Simulation summary

formula  symmetry  system  method  remark  result
Cs2Rb2Cd4SbAs3  I4mm  -  MACE-MPA-0 (machine-learned potential)  -  bulk modulus K 18 GPa
ordered Ga0.4Al0.6N  R3m, #160  V_N^0 defect (site 1 of 5), 40-atom cell, from the pure elements  HSE06  doubtful: it includes the strain energy of another functional's geometry  ΔEf 4.20 eV
Pb8Te  -  slab model of the (001) surface, about 10 Å thick, with Sr for the outermost Pb  PBEsol  doubtful  D(E) averaged from about 0.2 eV below to about 0.2 eV above EF 0.744 states/eV per atom
ScGe3  Cmcm, #63  V_Sc^0 defect, 32-atom cell  HISS  -  D(E) averaged from about 0.4 eV below to about 0.4 eV above EF 0.307 states/eV per atom
Nb2In5  P4/mbm, #127  (100) face, 5.0 Å film  r2SCAN+D3(BJ)  -  D(E) averaged from about 0.2 eV below to about 0.2 eV above EF 0.710 states/eV per atom
InAl2BAs4  R3m  -  PBEsol  -  bulk modulus K 73 GPa
In6Te2SeS12  I4/m, #87  -  LMBJ  -  electron effective mass 0.42 m0
PtNi2Ag3O6  C2/m, #12  -  PET-OMat-S (machine-learned potential)  -  bulk modulus K 124 GPa
Ba4IrCuZn2  P-6m2, #187  (11-20) face, 8.9 Å film  HSEsol  -  WF 2.53 eV
Li2MgIn  Fm-3m, #225  Ni_Li defect, 1 in 16  r2SCAN+SOC  -  D(E) averaged from about 0.4 eV below to about 0.4 eV above EF 0.293 states/eV per atom
Ca2BiSbO6  R-3  S substituting for O, 16.7% S  HSE06  -  theoretical largest energy gap near the Fermi level 3.248 eV; theoretical electronic gap between occupied and empty levels 3.248 eV
BaCaRh2Ge2  P4mm  neutral Rh vacancy, 24-atom cell  EV93  -  D(E) averaged from about 0.4 eV below to about 0.4 eV above EF 0.587 states/eV per atom